YNbO4 in No. 4 | MACE-MPA-0 (machine-learned potential) | lowest ω_opt(Γ) (< 0 if imaginary): 95.24 cm-1